Calculated properties

Compound & Symmetry & System & Functional & avg. 1NN radial relaxation around the defect (+ outward, − inward) [Å] & Largest displacement of a host atom [Å] \\
\hline
AuAgSb & F-43m & neutral $\mathrm{v_{Sb}}$ center, supercell of 24 atoms & DFT (r2SCAN) & 0.087 & 0.107 \\